First-principles data

lithium calcium aluminum fluoride (space group P-31c); r2SCAN+rVV10; lowest optical vibration at Γ 104 cm⁻¹; highest vibration at Γ, with the longitudinal shift 722 cm⁻¹
NaO6TeV (space group P3); r2SCAN+rVV10; formation energy -1.82 eV per atom
Br2FrH (space group C2/m), gap: HSE06; the Bethe-Salpeter equation (on r2SCAN's bands); binding energy of the lowest singlet exciton by the Bethe-Salpeter equation 0.724 eV; height of the lowest singlet exciton above the lowest triplet 1036.6 meV
tantalum dioxybromide (space group Cmcm); the Bethe-Salpeter equation (on r2SCAN's bands); binding energy of the lowest singlet exciton by the Bethe-Salpeter equation 0.274 eV
CsNa2PS4 (space group I-42m); r2SCAN; change of the mean refractive index with pressure 22.55 10⁻³ per GPa; largest stress-optic coefficient 11.7 per TPa; largest acousto-optic figure of merit for longitudinal sound 13.42 10⁻¹⁵ s³/kg; largest Brillouin figure n⁷p²/ρv 308.6 10⁻⁹ m² s/kg
selenium(IV) oxide (space group Pbcm); r2SCAN+rVV10; formation energy -0.72 eV per atom [measured: SeO2 (P42/mbc): formation enthalpy -230 kJ/mol (298 K)]
O4SnTi (space group Cmm2), temperature: 300; Boltzmann equation in PET-MAD, on a structure that the potential relaxed and DFT didn't; share of the lattice thermal conductivity that is tunnelling between modes at 300 K by the Boltzmann equation in a learned potential 4 %; share of the heat-carrying phonons' scattering that is by four-phonon collisions at 300 K by the Boltzmann equation in a learned potential 8 %; free path beyond which half of the heat is carried at 300 K by the Boltzmann equation in a learned potential 34.1 nm
BaCa3Te4 (space group P6_3/mmc); r2SCAN+rVV10; net magnetic moment 0.00 μB per atom